First-principles data

| formula | space group | theory | isochoric specific heat at 298 K [J/(g K)] |
|---|---|---|---|
| NaSmTe2 | R-3m | r²SCAN+rVV10 | 0.227 |
| GePN3 | No. 4 | r2SCAN | 0.504 |